Calculated properties

r2SCAN predicts that CaCuPtSi₂ in I4̄m2, tetragonal (+1.2% (001) biaxial strain) has an out-of-plane strain normal to (001) of -1.075 %.
HSE06 predicts that CsRbCd₂P₂ in P4mm, tetragonal (+0.8% (001) biaxial strain) has an out-of-plane strain normal to (001) of -0.794 %.
r2SCAN predicts that Sr₃Sc₂O₆ in I4/mmm, tetragonal (-1.2% (001) biaxial strain) has an out-of-plane strain normal to (001) of 0.855 %.
HSE06 gives Sc₂GaAlN₄ in P4/mmm, tetragonal (-2.4% (001) biaxial strain) an out-of-plane strain normal to (001) of 1.872 %.
r2SCAN predicts that BaMgZrSe₄ in P4/nbm, tetragonal (+1.6% (001) biaxial strain) has an out-of-plane strain normal to (001) of -0.505 %.
HSE06 predicts that Cu₂MnSiSe₄ in I4̄2m, tetragonal (+0.8% (001) biaxial strain) has an out-of-plane strain normal to (001) of -1.032 %.
r2SCAN predicts that stannite CZGSe in I4̄2m, tetragonal (-2% (001) biaxial strain) has an out-of-plane strain normal to (001) of 2.390 %.
r2SCAN gives V7Cr in I4/mmm (-1.5% biaxial strain in the (001) plane) an out-of-plane strain normal to (001) of 1.568 %.
r2SCAN gives GaAl₂P₂Sb in I4̄m2, tetragonal (+1% (001) biaxial strain) an out-of-plane strain normal to (001) of -0.915 %.
r2SCAN gives HfCuSi₂ in P4/nmm, tetragonal (+1.2% (001) biaxial strain) an out-of-plane strain normal to (001) of -1.215 %.
r2SCAN predicts that AgCu₈ in I4/mmm, tetragonal (+1.6% (001) biaxial strain) has an out-of-plane strain normal to (001) of -2.454 %.
r2SCAN predicts that Y₂ScInN₄ in P4/mmm, tetragonal (-1.5% (001) biaxial strain) has an out-of-plane strain normal to (001) of 0.924 %.
r2SCAN predicts that rutile-type zirconium oxide (+3% (001) biaxial strain) has an out-of-plane strain normal to (001) of -1.718 %.
r2SCAN predicts that MnCuZn₆ in P4/mmm, tetragonal (-1% (001) biaxial strain) has an out-of-plane strain normal to (001) of 1.840 %.
r2SCAN predicts that Sr₄Ti₃O₁₀ in I4/mmm, tetragonal (+0.5% (001) biaxial strain) has an out-of-plane strain normal to (001) of -0.325 %.
HSE06 gives CeSnO₄ in P4/mmm, tetragonal (-4.5% (001) biaxial strain) an out-of-plane strain normal to (001) of 2.314 %.
HSE06 gives β-cristobalite SiO2 in I-42d (+0.8% biaxial strain in the (001) plane) an out-of-plane strain normal to (001) of -0.371 %.
HSE06 gives InGa₃P₂Sb₂ in P4̄m2, tetragonal (-1% (001) biaxial strain) an out-of-plane strain normal to (001) of 0.901 %.
r2SCAN predicts that In₂GaAlN₄ in P4̄2m, tetragonal (-3% (001) biaxial strain) has an out-of-plane strain normal to (001) of 3.346 %.
HSE06 gives NaAgGa₂Te₄ in I4̄, tetragonal (-2.25% (001) biaxial strain) an out-of-plane strain normal to (001) of 3.320 %.
r2SCAN gives D022 VPd₃ (-1% (001) biaxial strain) an out-of-plane strain normal to (001) of 1.119 %.
r2SCAN gives YRu₂GeSi in I4mm, tetragonal (+1% (001) biaxial strain) an out-of-plane strain normal to (001) of -0.834 %.
PBEsol gives CoNiTe₂O₂ in P4mm, tetragonal (-2.4% (001) biaxial strain) an out-of-plane strain normal to (001) of 3.187 %.
r2SCAN predicts that SrNiSi in P4/nmm, tetragonal (+0.5% (001) biaxial strain) has an out-of-plane strain normal to (001) of -0.466 %.